{"formula": "Sc2Hf", "sg": "C2/m", "xc": "r2SCAN", "fractional change in magnetic moment per fractional change in volume": -0.25, "hydrostatic bulk modulus [GPa]": 70.9}